Calculated properties

* η-carbide-type Ti₄Ir₂O: DFT-r2SCAN (remark: In frozen waves, with the same functional but other settings, in which its weak moments weren't kept, the mode nearest to the one at 19 cm⁻¹ lies at 31, so that frequency is doubtful) minimum mode Grüneisen parameter for frequencies at or above 50 cm-1 0.91